Compound & Theory & Remark & Effective work function (EWF) [eV] \\
\hline
HfO$_{2}$ with a Ca$_{3}$Ru metal gate & r2SCAN & a learned potential made the glass; this method failed a lab check: effective work function on HfO₂ & 3.289 \\
HfO$_{2}$ with a crystalline AlRe metal gate, with 2 O/nm² at the interface & r2SCAN & a learned potential made the glass; this method failed its lab check & 3.894 \\
HfSiO$_{4}$ with an Ir$_{3}$Hf metal gate & r2SCAN & a learned potential made the glass; this method failed a lab check: effective work function on HfO₂ & 4.412 \\
ZrO$_{2}$ with a largely disordered TlW metal gate, with 7 O/nm² at the interface & r2SCAN & a learned potential made the glass; this method failed its lab check & 4.208 \\